Compound  Case  Method  Remark  std. dev. over samples of the combined lowest formation energy and long-range migration barrier, charge +1 [eV]
H_i in a-In-Hf-O (In:Hf = 5:1)  E_F at the CBM, referenced to ½H₂  DFT-r2SCAN  a learned potential made the glass; the activation energy is too high, to judge by measurements on In-Ga-Zn oxides  0.06